First-principles data

strained cells' levels (r2SCAN, without spin-orbit coupling) gives CdTe3 [C2/c] (temperature: 600, bands: hse06, carriers: holes, doping: 19) a deformation potential constant for holes of 2.3 eV.

r2SCAN+rVV10 gives LiGaAlSnSb [R3m] a cell volume per atom of 24 Å³ per atom.